## Ga6 In1 N1 P3 Sb3 (No. 8)
DFT (r2SCAN) results
remark: doubtful: the cell and its end members may not have kept one structure
energy of mixing from InGa6P4Sb3 and InGa6N4Sb3 in the Cm structure: 35.92 meV/atom